DFT results

free-standing (101) slab of polar orthorhombic (Pca21) ZrO2 with 8 cation layers, polar axis c, with 1 × (O²⁻ added on the positive face and O²⁻ taken off on the negative face) per 37 Å² cell by r2SCAN on r2SCAN+rVV10 geometries (remark: not checked against measurements; includes the effect of the field from its faces' net charge; the bare film is only metastable) -> energy change ΔE on adding charges to the faces of the bare film, per pair (negative if exothermic) -0.659 eV
Si(100)-(2×1) with one OH and one H on each dimer, all OH on the same side of the dimer row, etch step (*Si)2(*SiH)Si(OH) + HBr(g) → (*Si)2SiBr(OH) + *SiH2 (HBr breaking the Si-Si dimer bond), 1.18 nm² cell by ωB97M-V//r2SCAN+rVV10 (remark: not checked against measurements; the surface is metastable, as it has a lower form) -> ΔE_rxn (separated reactants → product) -1.15 eV
adsorbate-free Ir(111), band of the symmetric C-H stretch of CH3 bonded to C (the lower in wavenumber of 2 such; one mode per cell) at the reacting site before the step ZnEt* → Zn* + Et* (earlier: ZnEt2 dissociates at its bond to Et), 1.0 nm² cell by rev-vdW-DF2 (remark: not checked against measurements) -> IIR per cell (E ⊥ surface) 0.2 km/mol
non-crystalline In–Ga–Zn oxide with [In]:[Ga]:[Zn] = 2:1:1, O atom (bonded to 3 In and 1 Zn; 3.25 Å from the defect) at an O vacancy (charge 0; the missing O was bonded to 2 In, 1 Ga and 1 Zn; nearest metals Ga at 2.2 Å, Zn at 2.2 Å, In at 2.3 Å, In at 2.6 Å and In at 3.0 Å) by LAK on r2SCAN geometries (remark: such values missed their lab check; a learned potential made the glass; includes a lasting rearrangement of the glass) -> nuclear quadrupole coupling constant C_Q of ¹⁷O 1.67 MHz
non-crystalline In–Ga–Zn oxide with [In]:[Ga]:[Zn] = 1:1:2, O atom (bonded to 1 In, 1 Ga and 1 Zn; 1.57 Å from the defect) at interstitial H (charge +1; as a hydroxyl; nearest metals Ga at 2.5 Å, Zn at 2.6 Å, Ga at 2.7 Å, In at 2.7 Å and In at 2.8 Å) by DFT (r2SCAN) (remark: such values missed their lab check; a learned potential made the glass; includes a lasting rearrangement of the glass; the sign means little, as η is near 1) -> nuclear quadrupole coupling constant C_Q of ¹⁷O 3.09 MHz, EFG asymmetry parameter η 0.91
substitutional gallium (Ga_Hf) near the interface in an amorphous HfO2-on-In3GaZn2O8 stack, both layers amorphous, 0.7 Å into the amorphous HfO2 from interface 2, at a site bonded to 8 O by hybrid DFT (HSE06) (remark: one site in one model) -> net magnetic moment (spin only) in charge state 0 1 μB, Ga–O bond length, the shortest bond of the Ga atom, in charge state 0 1.895 angstrom, IAO charge of the Ga atom, charge state 0 1.03 e, largest atomic Hirshfeld spin population, on O, charge state 0 0.71 μB
monoclinic hafnium dioxide [P2_1/c, No. 14], W–Si complex (W_Hf–Si_Hf), net spin 1 μB at charge +3 and 0 μB at charge +2 by hybrid DFT (HSE06) (remark: the same atoms are lower as another defect; the host itself traps this carrier about as well) -> (+3/+2) CTL above the VBM 0.23 eV, (+3/+2) CTL below the CBM 5.49 eV
bilayer of BiTeI (Te-Bi-I from the bottom) with its upper layer shifted 1/6 of the cell's long diagonal from AbC CaB stacking, sites lettered from the bottom, anions in capitals, AbC AbC is at 1/3 by r2SCAN+rVV10 (remark: not checked against measurements) -> stacking energy relative to AbC AbC 59.34 meV per unit cell, vertical distance between the nearest atomic planes of adjacent layers 3.770 angstrom, electrostatic potential step Δφ across the slab (vacuum above minus below) -759.8 mV
Cl diffusion along the Σ5 (001) twist grain boundary in fcc Rh by DFT (PBEsol) (remark: the same calculation in r2SCAN missed its lab check; may depend on the cell's width) -> relative energy of the Cl interstitial or interstitialcy, referenced to the most stable Cl state there 1.00 eV
excess La atom in non-crystalline Zr41Si11N48, relaxed from the largest voids, mean over sites by DFT (r2SCAN) (remark: this method missed its lab check; a learned potential made the glass; other atoms move most in some hops; an estimate, as the glass settled further at some sites; single hops understate the barrier to diffusion) -> solution energy at the saddle point of the lowest-barrier hop, relative to bulk La 1.70 eV
the reaction Si3H8* → SiH3SiH2SiH2* + H* on Si-terminated Mo3Si(110) precovered with 14.8 F per nm², 1.35 nm² cell by rev-vdW-DF2 (remark: this method missed its lab check on clean surfaces' barriers; the surface itself rearranges; the layer rearranges into a lower form than its reference; it may split as it lands; the layer has a lower arrangement that the search missed; counts from the reactant's rearranged layer; the top may be too high, as its layer is in a higher form than the reactant's; may include a further rebuilding of the surface) -> activation barrier relative to the adsorbed reactant 0.53 eV
bilayer PbBr2 with CdI2-type layers stacked antiparallel in AbC AcB order, sites lettered from the bottom, anions in capitals by HSE06-D3(BJ) on r2SCAN+rVV10 geometries (remark: not checked against measurements) -> electrostatic potential step Δφ across the slab (vacuum above minus below) -34.3 mV
Ho-doped m-HfO2 (P21/c), 12.5 cat% Ho, with 3.12% compensating O vacancies, stress-free, one quasi-random Hf28Ho4O62 cell by r2SCAN+rVV10 -> β 99.0 °, V per cation 34.95 Å^3
non-crystalline In–Ga–Zn oxide with [In]:[Ga]:[Zn] = 2:1:2, O atom (bonded to 3 In; 2.92 Å from the defect) at an O vacancy holding one H (charge -1; as H on metal; the missing O was bonded to 3 In and 1 Ga; nearest metals Ga at 1.8 Å, In at 2.2 Å, In at 2.4 Å, In at 2.5 Å and Ga at 3.4 Å) by HSE06 on r2SCAN geometries (remark: such values missed their lab check; a learned potential made the glass; it may ionize in a larger cell; metals trap two of the electrons, and in HSE06 such forms are almost never as stable as charge +1) -> nuclear quadrupole coupling constant C_Q of ¹⁷O 6.14 MHz
the aqueous cleavage of the B-O bond of B(OH)F-OSi(OH)3 (a cluster model of borosilicate glass) by OH⁻ with N(CH3)4⁺, 3 further explicit waters, etchant at 1 mol/L, its parts already together, associative path by ωB97M-V/SMD//B3LYP-D4 (remark: this method missed its lab check; the change with temperature is unreliable) -> maximum Gibbs energy rise from the reactants or any minimum to a later transition state at 80 °C 56.1 kJ mol⁻¹, decadic logarithm of the Eyring–Polanyi rate per bond in s⁻¹ at 80 °C with the pre-formed etchant complex at 1 mol dm⁻³ 4.6
the reaction Ru(chd)(CO)3* + O* → Ru(CO)3* + cyclo[CH(O)CH2CH2CHCHCH]* on Ru(10-15) precovered with 5.9 O per nm², 1.69 nm² cell, chd: 1,3-cyclohexadiene by RPBE//rev-vdW-DF2 (remark: the barrier may be far too high, as the path may not begin at the reactant's lowest pose; the layer rearranges into a higher form than its reference, and a lower one may exist; the search may have missed a lower arrangement of the layer; the clean surface was searched harder than the layer; only an estimate, as no saddle converged; it binds differently on the clean surface; the clean surface's cell may differ in width; the clean surface's value is doubtful) -> ΔΔE_TS (covered − clean, each vs. gas phase) 1.64 eV
bare GaP(110) slab, etch step *PH2 + *PH → *P + PH3(g) (PH3 forming from PH2 and a neighbouring PH; once the site has reacted with 3 HBr), 1.25 nm² cell by transition-state theory on rev-vdW-DF2//r2SCAN+rVV10 (remark: not checked against measurements; the initial surface may have a lower form; the products lie above the transition state) -> log10 of the first-order rate constant (s⁻¹) for crossing the reaction barrier at 25 °C -16.0, log10 of the first-order rate constant (s⁻¹) for crossing the reaction barrier at 250 °C -3.1, log10 of the first-order rate constant (s⁻¹) for crossing the reaction barrier at 600 °C 3.7
Nb4N3 [I4/mmm, No. 139], Y atom occupying a Nb lattice site, the lowest of the inequivalent sites, rich limits set by the pure elements or spontaneous vacancies, ignoring other compounds by PBEsol on r2SCAN geometries (remark: not checked against measurements) -> solution energy of Y under Nb-rich conditions, relative to bulk Y -0.33 eV, solution energy of Y under N-rich conditions, relative to bulk Y -2.36 eV
amorphous As2Se3, reaction As-Se + H2 → As-H + H-Se of one molecule with one As-Se bond, at one 2.46 Å bond picked as typical, with the attacked As bonded to 3 Se, and the leaving Se to 1 Se and 1 As at an angle of 108° to the bond by rev-vdW-DF2 on r2SCAN+rVV10 geometries (remark: the same calculation in r2SCAN+rVV10 missed its lab check on reaction energies; a learned potential made the glass) -> energy change on reaction, starting from the free gas and the gas-free glass (negative when favoured) 0.47 eV
ordered Hf0.5Zr0.5O2 [Pc, No. 7], Mn atom occupying a Hf lattice site, polar orthorhombic phase, Hf and Zr in alternate (001) planes, charge -1, spin 2, about C1 symmetry, nucleus: O with 2 Zr at 1.97 to 2.09 Å and 1 Mn at 2.12 Å, 2.12 Å from the atom with the most spin by hybrid DFT (HSE06) -> ¹⁷O isotropic hyperfine coupling constant -13.3 MHz, electron–nuclear dipolar coupling constant T for ¹⁷O (A∥ = A_iso + 2T) -2.59 MHz, ¹⁷O quadrupolar coupling constant CQ 1.34 MHz, EFG asymmetry parameter η 0.88, ∫(ρ↑ − ρ↓) dV over the atom's Voronoi cell 0.076 electrons, integrated s spin density inside the atomic PAW sphere 0.006 electrons
A-lanthanum(III) oxide, Sr–Al complex (Sr_La–Al_La), charge 0, spin 1/2, about C1 symmetry, nucleus: O with 5 La at 2.63 to 2.79 Å and 3 O at 2.74 to 2.98 Å, with the most spin by hybrid DFT (HSE06) (remark: a lower, rearranged state exists) -> p-projected spin magnetization within the atom's PAW sphere 0.664 electrons
titanium mononitride (TiN) [Fm-3m, No. 225], square-microfaceted, densely packed step (type A) on the (111) surface, terminated by Ti atoms,, unreconstructed, one layer high, from the vicinal (223) surface with terraces 12.0 Å wide, lowest-energy edge termination in PBEsol at midway chemical potentials, whose least coordinated atom is N with 3 neighbours, with 1.3 more N atoms per period than the crystal and its terraces would have, for the Ti atom with 5 neighbours within 2.53 Å by DFT (PBEsol) -> outward relaxation perpendicular to the vicinal surface relative to the bulk-terminated position 0.07 angstrom, mean signed deviation of bond lengths from their bulk values -2.4 %, occupied d-band center relative to the Fermi level -3.36 eV
amorphous-phase La2Si2O7, one Ne atom, at one cell's lowest site, centred 2.68 Å from the nearest atom of the undisturbed glass, closest contact Ne to O 2.73 Å, at rest by r2SCAN+rVV10 (remark: a learned potential made the glass) -> Bader charge on Ne -0.03 e, max. atomic displ. (host atoms) 0.06 angstrom, glass deformation energy E_def 0.01 eV
solid Ba(C11H21N2)2 (C11H21N2 has SMILES CC(=CC(C)=NC(C)C)[N-]C(C)C), molecular crystal, space group C2/c, 2 formula units per primitive cell, hypothetical packing copied from the Sr analogue by PBE0-D4//rev-vdW-DF2 (remark: the same calculation in rev-vdW-DF2 missed its lab check on differences between like compounds; melting and decomposition are ignored; this method overstates metal-organics' vapor pressures, on average over tenfold; a very soft mode may overstate the entropy and pressure) -> log10 of the vapor pressure in Pa at 25 °C -1.5, log10 of the vapor pressure in Pa at 125 °C 3.8, log10 of the vapor pressure in Pa at 175 °C 5.6, log10 of the vapor pressure in Pa at 225 °C 7.0, temperature at which the vapour pressure of the solid reaches 1 Torr 360 K
β-ZrF4(100) with one added ZrF4 unit, added Zr atom (originally bonded to 6 F) carrying 4 I (the surface has 4 F fewer), 1.54 nm² cell by r2SCAN+rVV10 -> Zr Bader charge 2.29 e, total Bader charge of the ligands -1.95 e, outward displacement of the Zr atom 0.67 angstrom, d_min(Zr–surface) 2.27 angstrom, Nb(Zr–surface), remaining 1
V_O with added F near the a-ZrO2/a-Al2O3 interface, 0.1 Å into the amorphous Al2O3 from interface 1 by TASK (remark: one site in one model; a metastable level in HSE06; the defect moves or rebonds away from this site; includes a wider rearrangement of the stack; the same calculation in HSE06 missed its lab check) -> +1/0 CTL referenced to the VBM of amorphous ZrO2 4.20 eV
fluorinated β-Ga2O3(010), with 11.6 F per nm², ligand transfer F* + TiCl4 → Cl* + TiFCl3, which hands Cl to a top Ga atom (originally bonded to 3 F and 2 O; already with 2 Cl in place of as many F), 1.37 nm² cell by r2SCAN+rVV10 (remark: the ligand ends on another atom; the surface is metastable, as it has a lower form) -> Cl–Ga interatomic distance in the final state for the intended bonding pair 3.51 angstrom
ZrC [Fm-3m], interstitial F, most stable site, F taken from HF with release of H2 by RPBE on rescaled r2SCAN geometries (remark: not checked against measurements) -> solution energy without ZPE correction 2.32 eV, dissolution energy with r2SCAN zero-point correction 2.26 eV
Ta2AlC [P6_3/mmc, No. 194], Be atom occupying an Al lattice site by optB86b-vdW on r2SCAN geometries (remark: not checked against measurements) -> defect formation energy of dissolved Be, chemical potentials fixed by bulk Be and bulk Al 1.04 eV
luzonite Ga3AlAs4 [P-43m], Re on Al's site, an ordered alloy by DD-RSH-CAM -> distance between Re and its nearest neighbor As in the 0 charge state 2.39 angstrom, displacement of Re from the lattice site in charge state 0 0.01 angstrom, distance between Re and its nearest neighbor As in the -1 charge state 2.39 angstrom, displacement of Re from the lattice site in charge state -1 0.13 angstrom
amorphous Ga-Zn mixed oxide with a molar Ga-to-Zn ratio of 5:1, Ga atom (bonded to 4 O; 3.69 Å from the defect) at interstitial H (charge -1; as a hydroxyl; nearest metals Ga at 2.5 Å, Ga at 2.8 Å, Ga at 2.8 Å, Ga at 2.8 Å and Zn at 3.2 Å) by DFT (r2SCAN) (remark: not checked against measurements; a learned potential made the glass; metals trap two of the electrons; without the cell's charged background, about 0.2 eV higher per unit of positive charge; with the core hole its sign may differ) -> initial-state Ga 1s core-level shift (CLS) from the mean Ga binding energy in the defect-free film -0.03 eV, initial-state gallium 1s core-electron binding energy minus that of the same atom without the defect -0.08 eV
atomic Cl adsorbed on Ru/Si-terminated CsCl-type RuSi(110) precovered with 14.4 Si per nm², 0.97 nm² cell by rev-vdW-DF2 (remark: the surface itself rearranges) -> closest Cl(ads)–Si(surf) contact 2.11 angstrom